Simulation summary

r2SCAN molecular dynamics run on free monolayer of h-BN, recoil ejection of N from the surface, kick along the outward normal to the N atom, which has 3 N-B bonds to the surface and is outermost, 4.06 nm² cell at 0 K, one trajectory after a recoil of 20.66 eV finished: nitrogen height increase Δh at 3.23 fs = 0.54 angstrom, nitrogen height increase Δh at 6.7 fs = 1.07 angstrom, nitrogen height increase Δh at 10.05 fs = 1.52 angstrom, nitrogen height increase Δh at 15.08 fs = 2.04 angstrom, nitrogen height increase Δh at 21.88 fs = 2.57 angstrom, nitrogen height increase Δh at 29.51 fs = 3.01 angstrom